Task: estimate the GGA-PBEsol result for TaTiMn4 (space group F-43m).
Answer: volume 12.5 Å³/atom

Task: estimate the PBEsol+D3(BJ) result for Cu2SbAsS8 (space group C2).
Answer: volume 21.6 Å³/atom